First-principles data

Compound & System & Method & Remark & avg. ICOHP (Ru–Ru back bonds, intact), before modification, surface Ru binding 1 added S [eV] & ⟨ICOHP⟩ of intact Ru–Ru backbonds, after modification, surface Ru with 1 added S [eV] \\
\hline
S-covered Ru(0001) at a coverage of 7.9 S atoms/nm², starting from the clean surface & surface unit cell of 0.76 nm² & r2SCAN+rVV10 & from a provisional projection & -1.57 & -1.48 \\